Computed values

1. silanol-terminated SiO₂ (α-cristobalite, (101) face) with 4.9 single ≡Si–OH sites per nm², C atom (in C4H12NO3Si; bonded to 3 H and N) of the adsorbed product of the step O-SiMe2(NMe2)* + O3 → O-SiMe2(NMeCH2-OOOH)* (earlier: SiMe2(NMe2)2 binds at O-H and loses NMe2 as HNMe2), adsorption density 0.61 nm⁻²: HSE06 ΔSCF on r2SCAN+rVV10 geometries (remark: its lab check passed, but had no case like this; the product may have lower forms) core-level C 1s binding energy (from the vacuum level of the adsorbate-free surface, calibrated to one measured line) 291.56 eV
2. unsupported 8-cation-layer HfO₂ (110) slab cleaved from the monoclinic P21/c phase, ε_xx = ε_yy = -3%, clean slab: r2SCAN+rVV10 (remark: not checked against measurements) mean bond length of O bound to 2 cations (at the surface) 1.97 Å, mean Bader charge of O bound to 2 cations (at the surface) -1.24 e, mean bond length of O bound to 3 cations (at the surface) 2.07 Å, mean Bader charge of O bound to 3 cations (at the surface) -1.29 e
3. amorphous In-Ga-Zn-O (In:Ga:Zn = 1:2:1), O atom (bonded to 1 In, 1 Ga and 1 Zn; 3.09 Å from the defect) at an O vacancy (charge 0; the missing O was bonded to 1 In, 2 Ga and 1 Zn; nearest metals Ga at 1.6 Å, In at 1.7 Å, Ga at 2.1 Å, Zn at 2.5 Å and Zn at 3.6 Å): HSE06 on r2SCAN geometries (remark: such values missed their lab check; a learned potential made the glass) quadrupole coupling C_Q of ¹⁷O 4.62 MHz
4. bare (0001) face of cobalt, bis(ethylcyclopentadienyl)ruthenium adsorbed on a full inhibitor layer of (dimethylamino)trimethylsilane (bound by SiMe3(NMe2) → SiC5H14N* + ½ H2; 2.0 per nm²), less one molecule per cell,, 1.47 nm² supercell: r2SCAN+rVV10 shortest distance from the molecule's H to the surface's Co 2.53 Å, height of the precursor's Ru above the undisturbed layer's top heavy atom -0.6 Å, net Bader charge of the adsorbed molecule -0.10 e
5. reaction 3 TiSi(s) + SiCl4(g) → 2 TiSi2(s) + TiCl4(g): optB88-vdW//rev-vdW-DF2 (remark: this method missed its lab check, putting depositions too far uphill) electronic reaction energy -0.42 eV, reaction free energy with each gas at 1 bar (200 °C) -0.58 eV, reaction free energy with each gas at 1 bar (300 °C) -0.61 eV, reaction free energy with each gas at 1 bar (400 °C) -0.64 eV
6. Ta at the symmetric Σ5 (210)[001] tilt GB in Mo (bcc), sitting substitutionally on Mo positions, solute excess counted as 1.13 solute atoms per nm²: r²SCAN shortest Ta-Mo distance 2.76 Å, Bader charge of the Ta solute 0.68 e, expansion normal to the boundary, relative to the clean one 0.01 Å
7. Al(CH₃)Cl₂ adsorbed on θ-CuAl₂(001) with Al termination: detailed balance with unit sticking on RPBE//rev-vdW-DF2 (remark: the same calculation in rev-vdW-DF2 missed its lab check on binding energies) log10 of the desorption rate constant in s⁻¹ (200 °C) 7.8, log10 of the desorption rate constant in s⁻¹ (300 °C) 9.4, log10 of the desorption rate constant in s⁻¹ (400 °C) 10.5
8. Si(111), with one H on each top Si atom, reaction Si-H* + BCl3 → Si-BCl2* + HCl (ligand exchange on a hydrogen-ended surface), 1.15 nm² cell: r2SCAN+rVV10 (remark: its k-points omit Γ, so the gap may be too wide) lowest unoccupied level of the slab (after the step, with any gaseous product gone, relative to vacuum) -3.73 eV
9. β-Si3N4 in P63/m, B on Si's site next to B on Si's site, charge -1, spin 1/2, about Cs symmetry, nucleus: N with 1 B at 1.59 Å and 2 Si at 1.73 Å, 2.65 Å from the atom with the most spin, mean of 2 alike: DD-PBE0 on HSE06 geometries isotropic ¹⁴N hyperfine coupling a 3.29 MHz, axial ¹⁴N hyperfine coupling b (A∥ = a + 2b) 1.14 MHz, quadrupole coupling eQVzz/h of ¹⁴N -2.66 MHz, net spin on the atom (in its Voronoi cell) 0.017 electrons
10. SiO₂ on Si₀.₇₅Ge₀.₂₅(001) biaxially strained to the Si lattice constant, O atom (bonded to 2 Si at 1.61 Å with an angle of 149°; 3.2 Å from the defect's centre; 0.8 Å into the amorphous SiO2 from the interface) at a Si dangling bond (backed by two Si and one Ge, a model of the Pb1 centre) (charge 0; spin moment 1 μB; 1.0 Å into the Si0.75Ge0.25 from the interface) in a stack: PBEsol ΔSCF on HSE06 geometries (remark: atoms' shifts narrowly missed their lab check; one small model of the interface; the alloy is an ordered stand-in; the mean of any spin-split line) core-level O 1s binding-energy shift (relative to the same atom without the defect) -0.08 eV
11. gas-phase dissociative electron attachment e⁻ + HfCl3(OMe) → HfCl2(OMe) + Cl⁻: ωB97M-V//ωB97X-D3(BJ) (remark: not checked against measurements) thermochemical threshold energy at 0 K 1.72 eV
12. bare Ru(0001), reaction Ru(tmm)(CO)3 → C7H5O3Ru* + H* (by C-H scission; Ru(tmm)(CO)3 = tricarbonyl(trimethylenemethane)ruthenium) at a full inhibitor layer of isopropanol (bound by iPrOH → C3H7O* + ½ H2; 3.8 per nm²), 1.57 nm² cell, gas at 10 Pa: transition-state theory on optB88-vdW//r2SCAN+rVV10 (remark: not checked against measurements; assumes that the H is carried off; with estimated vibrations) log10 of the net rate per site in s⁻¹, ignoring competing reactions (150 °C) -8.8, log10 of the net rate per site in s⁻¹, ignoring competing reactions (250 °C) -7.3, log10 of the net rate per site in s⁻¹, ignoring competing reactions (350 °C) -6.3
13. gaseous MoBr5, name: molybdenum pentabromide: ωB97M-V//ωB97X-D3(BJ) (remark: not checked against measurements; unsure, as CCSD(T) disagrees) vertical ionization energy 9.14 eV
14. gas-phase dissociative ionization e⁻ + P(OMe)3 → P(OMe)2⁺ + OCH3 + 2 e⁻: B2GP-PLYP-D3(BJ)//ωB97X-D3(BJ) (remark: not checked against measurements) thermochemical threshold energy at 0 K 10.30 eV
15. fluorinated rutile TiO₂(110) slab with 5.2 singly coordinated and 5.2 bridge-bonded F atoms per nm² of surface, surface Ti atom (bonded to F and 5 O; 1.8 Å below the surface's top heavy atom; one of 6 alike): r2SCAN+rVV10 (remark: one of several forms of this termination; the surface is metastable, as it has a lower form) bond length Ti-F 1.76 Å, shortest bond length Ti-O 1.93 Å, longest bond length Ti-O 2.08 Å
16. MoNi3 in Pmmn, with the a axis shorter than b: TASK (remark: not checked against measurements) Fermi surface area summed over both spins 29.9 Å⁻², mean Fermi velocity 3.40 ×10⁵ m/s, density of states at the Fermi level 0.745 states/(eV atom)
17. MgO(100) (clean surface), O atom (bonded to H and C, and to Mg of the surface; donating an H bond to O) of intact adsorbed acetylacetone (enol), adsorption density 0.71 nm⁻²: r2SCAN ΔSCF on r2SCAN+rVV10 geometries (remark: at best metastable, as a reacted form is lower; less sure, as electrons probably drifted into a level that the hole pulls down) core-level O 1s binding energy (from the vacuum level of the adsorbate-free surface, calibrated to one measured line) 538.61 eV, core-level O 1s binding-energy shift (relative to the substrate's own line) 4.74 eV, final-state (screening) part of the O 1s shift (relative to the substrate's own line) 0.57 eV
18. bare TiN(100), reaction WCl5 → WCl4* + Cl* at a full inhibitor layer of butanethiol (bound by BuSH → C4H9S* + ½ H2; 5.6 per nm²), 1.78 nm² cell, gas at 10 Pa: transition-state theory on rev-vdW-DF2//r2SCAN+rVV10 (remark: not checked against measurements; from a constrained structure, not a true saddle; other bonds change too; the inhibitors move aside, over an unknown barrier; the product can fall back, so it assumes a further step that takes 1 s; the reference layer relaxed to a lower form; the top may be a constrained point on the way into the layer; with estimated vibrations) log10 of the net rate per site in s⁻¹, ignoring competing reactions (250 °C) -27.2, log10 of the net rate per site in s⁻¹, ignoring competing reactions (400 °C) -24.4, log10 of the net rate per site in s⁻¹, ignoring competing reactions (550 °C) -22.7
19. bare (111) face of copper, HfCl4 adsorbed on a full inhibitor layer of butanethiol (bound by BuSH → C4H9S* + ½ H2; 6.1 per nm²), less one molecule per cell,, supercell area 1.48 nm², p_gas = 10 Pa: transition-state theory on optB88-vdW//r2SCAN+rVV10 (remark: not checked against measurements; with estimated vibrations) log10 of the equilibrium fractional coverage by the intact molecule, ignoring reactions (250 °C) -6.8
20. intermediate on the gas-phase potential energy surface for RhCl(CO)₂ + Si₂H₆ → Rh(SiH₃)(CO)₂ + SiH₃Cl, singlet, whose only reacting bonds are the old Rh-Cl and the new Rh-Si, off the path: PW6B95-D3(BJ)//ωB97X-D3(BJ) (remark: not checked against measurements) enthalpy at 298 K relative to the separated reactants -119.2 kJ/mol
21. interstitial hydrogen in amorphous indium gallium zinc oxide (In:Ga:Zn = 2:2:1), q = -1, d(H–Zn) = 1.59 Å, d(H–In) = 2.30 Å, d_min(H···O) = 2.52 Å: r²SCAN (remark: a learned potential made the glass; this method's wavenumbers just missed their lab check) highest harmonic wavenumber of H 1610 cm-1, Bader charge of H -0.42 e
22. H₃O⁺-mediated Ta–O bond hydrolysis in TaO(OH)₂–OTaO(OH)₂ (Ta₂O₅ cluster model) in aqueous solution, extra explicit H2O: 4, etchant: 1 mol/L, reaction type: hydrolysis: LC-ωPBE-D3(BJ)/SMD//B3LYP-D4 (remark: this method missed its lab check; includes the metal's uptake of water; the metal may hold too few waters; forms with a further bridge, which can be much lower, were left out) Gibbs energy of the reactant complex relative to the separated reactants (25 °C) -86.7 kJ/mol, Gibbs energy of the transition state relative to the separated reactants (Ta-O breaks, 25 °C) -16.3 kJ/mol, Gibbs energy of the product complex relative to the separated reactants (25 °C) -38.0 kJ/mol
23. trimethyl(pyrrolidino)silane adsorbed on W(110), with half a layer of O in threefold hollows (2×1), associative (non-dissociative) adsorption at 0.88 nm⁻²: r2SCAN+rVV10 shortest bond from adsorbate H to surface W 2.15 Å, largest change in C-H bond length on adsorption 0.089 Å, largest change in C-N bond length on adsorption -0.063 Å, largest change in Si-N bond length on adsorption 0.025 Å
24. zinc-blende AlAs in F4̄3m, P incorporated on the As sublattice, zero net charge: r²SCAN distance from P to Al (the 4 nearest Al) 2.39 Å, stretching force constant between P and Al (the 4 nearest Al) 5.7 eV/Å²